First-principles data

- CsRbAuCl (R3m, #160), (11-20) facet, 9.6 Å thick film: vdW-DF-cx calculated E<sub>g</sub>^dir 2.805 eV
- Sn<sub>3</sub>S<sub>2</sub>Se<sub>4</sub>, sheet: r2SCAN+D3(BJ) electron affinity χ 5.17 eV
- Pt<sub>3</sub>Cu<sub>2</sub> (P4/m, #83), (110) facet, 8.6 Å thick film: HSE06 (remark: doubtful: it includes the strain energy of another functional's geometry) surface energy σ 1.96 J/m^2
- MgScAu<sub>2</sub>Si<sub>2</sub> (P-6m2, #187), neutral missing silicon atom, 24-atom supercell: PBEsol N(E) within ~0.4 eV of E<sub>F</sub> 0.369 states/eV per atom